compound, symmetry, theory, density of electronic states at εF [per eV per atom]
Sr2Ga3Ge, Fmmm, r²SCAN, 0.22